Ba8CdSnSb6O24 (I-4m2) was studied in r²SCAN+rVV10, where its static relative permittivity εs entering the polaron model equals 35.3 and its mean longitudinal optical phonon energy ħω_LO equals 51 meV.